Simulation summary

Crystal & System & Theory & Remark & Mo 3d5/2 binding energy (referenced to the Fermi level, calibrated to one measured line) [eV] & Mo 3d5/2 chemical shift referenced to the substrate's own Mo 3d5/2 line [eV] & Mo 3d5/2 initial-state shift vs. the substrate line [eV] & Final-state component of the Mo 3d5/2 CLS (referenced to the substrate line) [eV] \\
\hline
O(2×1)/Mo(110) with threefold-hollow adsorption at θ_O = 0.5 & surface Mo atom (bonded to O and 10 Mo, and to N of the adsorbate; 1.0 Å below the adsorbate-free surface's top heavy atom) beside intact adsorbed BuNH2, surface coverage 0.89 nm⁻² & r²SCAN ΔSCF on r²SCAN+rVV10 geometries & its lab check passed, but had no case like this & 228.14 & 0.24 & 0.41 & -0.17 \\